{"compound": "a regular Si atom (as a self-trapping site) near the interface of monoclinic HfO2(001) on amorphous SiO2", "system": "0.6 Å into the amorphous SiO2 from interface 1, at a site bonded to 4 O", "method": "r²SCAN", "remark": "one site in one model; a metastable level in HSE06; includes a wider rearrangement of the stack; the carrier is trapped on other atoms nearby; the same calculation in HSE06 missed its lab check", "trap energy above the monoclinic HfO2 valence band, -1/-2 transition [eV]": 3.93}